DFT results

r2SCAN meta-GGA gives GaCsCl3(010) (P-1) (slab thickness = 13.3 Å) an E_vac − E_VBM of 6.13 eV.
r2SCAN+D3(BJ) gives a two-dimensional crystal of SnZrSe4 (P21/m) (thickness of 2 layers) an E_vac − E_VBM of 6.21 eV.
rMS-RPBEl gives a (100)-oriented film of SrO2 (approx. thickness 10 Å, S instead of the outermost O) an E_vac − E_VBM of 5.21 eV.
rev-vdW-DF2 gives a two-dimensional crystal of Ge2Sb2Se5 (P-3m1) (thickness of 2 layers) an E_vac − E_VBM of 5.15 eV.
HSE06 hybrid DFT gives the (11-20) surface of Pb2CdSn2S5 (R-3m) (6.1 Å film) an E_vac − E_VBM of 4.72 eV.
DFT (PBEsol) predicts that tetragonal NbGdO4(001) (slab thickness = 8.3 Å) has an E_vac − E_VBM of 7.13 eV.
DFT (PBEsol) predicts that Pb2MgS3(001) (Immm) (slab thickness = 12.2 Å) has an E_vac − E_VBM of 4.60 eV.
r2SCAN meta-GGA gives the (100) surface of GaAl4As2Sb3 (I-4m2) (6.3 Å film) an E_vac − E_VBM of 5.07 eV.
HSE06 hybrid DFT predicts that the (11-20) surface of SnGe3Se3Te (R3m) (4.0 Å film) has an E_vac − E_VBM of 5.23 eV.
HSE06+D3 gives a two-dimensional crystal of Zr4HfSe10 (C2/m) (1 monolayer) an E_vac − E_VBM of 6.15 eV.
DFT-LDA gives Sr2SiO4(010) (Fddd) (slab thickness = 12.7 Å) an E_vac − E_VBM of 5.15 eV.
optPBE-vdW gives AlInCu2Te4(100) (I-42m) (slab thickness = 6.1 Å) an E_vac − E_VBM of 4.84 eV.
sX-LDA predicts that FrSeO2F(010) (P21/m) (slab thickness = 9.9 Å) has an E_vac − E_VBM of 7.53 eV.
r2SCAN meta-GGA gives CrBaO4(110) (I41/amd) (slab thickness = 8.3 Å) an E_vac − E_VBM of 7.07 eV.
HISS gives a (010)-oriented film of Bi5Sb7 (~13 Å thick ({11-20} of the parent hexagonal lattice), outermost Sb replaced by P) an E_vac − E_VBM of 4.94 eV.
r2SCAN meta-GGA predicts that GeSi3(110) (I-42d) (slab thickness 11.6 Å, H-passivated) has an E_vac − E_VBM of 4.70 eV.